Simulation summary

r2SCAN meta-GGA run on NbZn2 Laves phase, cell and coordinates from the r²SCAN meta-GGA finished: average Fermi velocity = 3.93 ×10⁵ m/s
HSE06 hybrid DFT run on Ta2Se (P4/nmm), r2SCAN structure (remark: without dispersion, so weakly bound layers or chains may lie too far apart) finished: average Fermi velocity = 3.65 ×10⁵ m/s